First-principles data

| Compound | Symmetry | Case | Method | Remark | Result |
|---|---|---|---|---|---|
| Cu | Fm-3m, No. 225 | under [100] uniaxial compressive stress | RPBE | - | compressive true stress σ<sub>true</sub> at 0.8% compressive strain 0.54 GPa; compressive true stress σ<sub>true</sub> at 2% compressive strain 1.22 GPa; compressive true stress σ<sub>true</sub> at 4% compressive strain 2.20 GPa; compressive true stress σ<sub>true</sub> at 6% compressive strain 2.83 GPa; compressive true stress σ<sub>true</sub> at 8% compressive strain 3.13 GPa; compressive true stress σ<sub>true</sub> at 8.8% compressive strain 3.14 GPa |
| SiC | P6<sub>3</sub>mc, No. 186 | 4H, uniaxial compressive stress along [0001] | RPBE | - | compressive true stress σ<sub>true</sub> at 12% compressive strain 66.7 GPa; compressive true stress σ<sub>true</sub> at 14% compressive strain 75.9 GPa; compressive true stress σ<sub>true</sub> at 16% compressive strain 82.9 GPa; compressive true stress σ<sub>true</sub> at 18% compressive strain 86.6 GPa; compressive true stress σ<sub>true</sub> at 20% compressive strain 86.8 GPa; compressive true stress σ<sub>true</sub> at 22% compressive strain 85.7 GPa |
| CoSi<sub>2</sub> | Fm-3m, No. 225 | fluorite, under uniaxial compressive stress in the [110] direction | RPBE | - | compressive true stress σ<sub>true</sub> at 0.8% compressive strain 1.39 GPa; compressive true stress σ<sub>true</sub> at 2% compressive strain 3.23 GPa; compressive true stress σ<sub>true</sub> at 4% compressive strain 5.46 GPa |
| HfO<sub>2</sub> | P2<sub>1</sub>/c, No. 14 | baddeleyite form with β = 100° and a < b < c, compressive strain applied along [100], remaining strain components free to relax | DFT-r2SCAN | - | compressive true stress σ<sub>true</sub> at 12% compressive strain 17.6 GPa; compressive true stress σ<sub>true</sub> at 14% compressive strain 17.0 GPa |
| W | Im-3m, No. 229 | under [111] uniaxial compressive stress | DFT-r2SCAN | past the first instability in r2SCAN | compressive true stress σ<sub>true</sub> at 18% compressive strain 171.6 GPa; compressive true stress σ<sub>true</sub> at 20% compressive strain 205.2 GPa; compressive true stress σ<sub>true</sub> at 22% compressive strain 247.6 GPa; compressive true stress σ<sub>true</sub> at 24% compressive strain 302.4 GPa; compressive true stress σ<sub>true</sub> at 26% compressive strain 368.6 GPa; compressive true stress σ<sub>true</sub> at 28% compressive strain 446.9 GPa |
| C | Fd-3m | in compression along [111], other stresses relaxed | DFT-PBEsol | - | compressive true stress σ<sub>true</sub> at 29% compressive strain 487.9 GPa; compressive true stress σ<sub>true</sub> at 30% compressive strain 419.8 GPa |
| NiAl | Pm-3m | in compression along [111], other stresses relaxed | RPBE | - | compressive true stress σ<sub>true</sub> at 0.8% compressive strain 2.22 GPa; compressive true stress σ<sub>true</sub> at 2% compressive strain 5.87 GPa; compressive true stress σ<sub>true</sub> at 4% compressive strain 13.0 GPa; compressive true stress σ<sub>true</sub> at 6% compressive strain 21.6 GPa; compressive true stress σ<sub>true</sub> at 8% compressive strain 31.8 GPa; compressive true stress σ<sub>true</sub> at 10% compressive strain 44.0 GPa |
| Ga<sub>2</sub>O<sub>3</sub> | C2/m, No. 12 | prototype: β-Ga2O3, cell: b < c < a, beta = 104°, compression ∥ [100], other σ<sub>ij</sub> = 0 | DFT-PBEsol | - | compressive true stress σ<sub>true</sub> at 0.8% compressive strain 1.07 GPa; compressive true stress σ<sub>true</sub> at 2% compressive strain 2.69 GPa; compressive true stress σ<sub>true</sub> at 4% compressive strain 5.05 GPa; compressive true stress σ<sub>true</sub> at 6% compressive strain 6.93 GPa; compressive true stress σ<sub>true</sub> at 6.5% compressive strain 7.17 GPa; compressive true stress σ<sub>true</sub> at 7% compressive strain 7.39 GPa |
| Rh | Fm-3m, No. 225 | under [100] uniaxial compressive stress | RPBE | past the first instability in r2SCAN | compressive true stress σ<sub>true</sub> at 12% compressive strain 28.0 GPa; compressive true stress σ<sub>true</sub> at 12.5% compressive strain 28.1 GPa; compressive true stress σ<sub>true</sub> at 13% compressive strain 28.0 GPa; compressive true stress σ<sub>true</sub> at 13.5% compressive strain 27.5 GPa; compressive true stress σ<sub>true</sub> at 14% compressive strain 26.9 GPa |
| Al<sub>2</sub>O<sub>3</sub> | R-3c, No. 167 | corundum phase, [0001] compression, transverse and shear stresses relaxed | DFT-PBEsol | past the first instability in r2SCAN | compressive true stress σ<sub>true</sub> at 24% compressive strain 106.0 GPa; compressive true stress σ<sub>true</sub> at 26% compressive strain 117.8 GPa; compressive true stress σ<sub>true</sub> at 28% compressive strain 129.5 GPa; compressive true stress σ<sub>true</sub> at 30% compressive strain 143.7 GPa |
| SiO<sub>2</sub> | P3<sub>1</sub>21, No. 152 | α-quartz, uniaxial compression along [2-1-10], all other stress components relaxed | DFT-PBEsol | - | compressive true stress σ<sub>true</sub> at 12% compressive strain 9.01 GPa; compressive true stress σ<sub>true</sub> at 14% compressive strain 10.2 GPa; compressive true stress σ<sub>true</sub> at 16% compressive strain 11.1 GPa; compressive true stress σ<sub>true</sub> at 17.1% compressive strain 11.2 GPa; compressive true stress σ<sub>true</sub> at 18% compressive strain 11.2 GPa; compressive true stress σ<sub>true</sub> at 19% compressive strain 10.7 GPa |
| Mo | Im-3m, No. 229 | under [110] uniaxial compressive stress | DFT-r2SCAN | - | compressive true stress σ<sub>true</sub> at 0.8% compressive strain 2.36 GPa; compressive true stress σ<sub>true</sub> at 2% compressive strain 6.18 GPa; compressive true stress σ<sub>true</sub> at 4% compressive strain 12.6 GPa; compressive true stress σ<sub>true</sub> at 6% compressive strain 19.1 GPa; compressive true stress σ<sub>true</sub> at 8% compressive strain 25.2 GPa; compressive true stress σ<sub>true</sub> at 10% compressive strain 30.0 GPa |